Computed values

aqueous [Ge(C2H4O2)(OH)(H2O)]⁺, distorted trigonal pyramidal, singlet, ligand bound by 1 carboxyl O, protonated at carboxyl O; ligand, in any protonation state: acetate | B3LYP-D4/C-PCM with no outer waters | bond length from Ge to the ligand's carboxyl O: 2.058 Å | bond length from Ge to hydroxide: 1.874 Å | bond length from Ge to water: 2.101 Å